{"formula": "GaAlO₃", "sg": "R3̄, #148", "case": "under biaxial strain of +1.5% in the (0001) plane", "xc": "PET-OMat-S (machine-learned potential)", "atomic volume [Å³/atom]": 9.6}